Calculated properties

1. amorphous Al₂O₃ surface with OH at an areal density of 7.2 nm⁻², surface Al atom (bonded to 5 O; 3.2 Å below the surface's top heavy atom; one of 3 alike): r2SCAN ΔSCF on r2SCAN+rVV10 geometries (remark: one small patch, and a learned potential made the glass; the surface is metastable, as it has a lower form; its calibration, in a metal, may not carry over) Al 2p3/2 photoelectron peak position on a vacuum-referenced binding-energy scale calibrated with one experimental line 79.84 eV